Simulation summary

When the reaction C3H7Cl2Si* + H* → C3H8 + Cl2Si* at a full inhibitor layer of trichloro(propyl)silane (bound by Si(nPr)Cl3 + H* → SiC3H7Cl2* + HCl; 2.5 per nm²) on amorphous HfO₂ with 6.7×10¹⁴ OH/cm² (slab cell with a surface area of 1.19 nm²) is calculated with transition-state theory on optB88-vdW//r2SCAN+rVV10 (remark: r2SCAN+rVV10 missed its lab check on layers' densities and losses; a lower path may exist; one patch of a glass that a learned potential made; the loss may only thin the layer; with estimated vibrations), the base-10 logarithm of the per-site net rate in s⁻¹ at 150 °C, assuming no competing reactions is -13.6, the base-10 logarithm of the per-site net rate in s⁻¹ at 250 °C, assuming no competing reactions is -8.6, the base-10 logarithm of the per-site net rate in s⁻¹ at 350 °C, assuming no competing reactions is -5.2 and the base-10 logarithm of the per-site net rate in s⁻¹ at 450 °C, assuming no competing reactions is -2.8.